We ran r2SCAN on an O atom (bonded to 1 In, 1 Ga and 2 Zn; 3.22 Å from the defect) at interstitial H (charge +1; as a hydroxyl; nearest metals Ga at 2.3 Å, In at 2.8 Å, In at 2.9 Å, In at 3.2 Å and In at 3.3 Å) in low-density amorphous InGaZnO4 (5.53 g/cm³) (remark: not checked against measurements; a learned potential made the glass; without the cell's charged background, about 0.2 eV higher per unit of positive charge; with the core hole its sign may differ) and found that its initial-state O 1s binding energy relative to the average for oxygen in the defect-free film is 0.78 eV and its initial-state ΔBE(O 1s) vs. the same atom without the defect is 0.29 eV.